Compound	Symmetry	Case	Theory	Result
Mg<sub>2</sub>Sc<sub>6</sub>N	Fm-3m	-	HSE	density of states within about 0.4 eV of the Fermi level 0.642 states/eV per atom
VPt12Zn3	P4/mmm	-	N12	density of states within about 0.4 eV of the Fermi level 0.796 states/eV per atom
CuAuO<sub>2</sub>	P6<sub>3</sub>/mmc	-	HSE	density of states within about 0.2 eV of the Fermi level 0.196 states/eV per atom; spin polarisation near the Fermi level 16.57 %; largest spin moment on one atom 0.991 μB
Cd<sub>3</sub>Se<sub>2</sub>Te	Imm2	(010) surface plane, thickness t = 13.2 Å	EV93	calculated smallest direct gap 1.401 eV